Calculated properties

r²SCAN+rVV10 gives C10H10Br6N2O2U (space group P-1) a nearest-neighbour U–Br distance of 2.81 Å.

r²SCAN predicts that AgPtInO4 (space group Imma) has a formation energy of -0.9 eV/atom.

r²SCAN predicts that ScNi2Cu4 (space group I4/mmm) has a principal EFG component Vzz at the Sc site of -0.01 ×10²¹ V/m², a principal EFG component Vzz at the Ni site of -1.03 ×10²¹ V/m², an EFG asymmetry (Ni) of 0.00, an absolute value of the nuclear quadrupole coupling constant of nickel of 4.03 MHz, a highest zero-field quadrupole resonance frequency of the Ni nuclei of 2.01 MHz and a principal EFG component Vzz at the Cu site of 4.20 ×10²¹ V/m².

r²SCAN gives MgRuSn (space group I4mm) a L* (CIELAB colour) of 79, a CIELAB red-green coordinate a* of -2, a CIELAB b* of 5 and a C*ab of 5.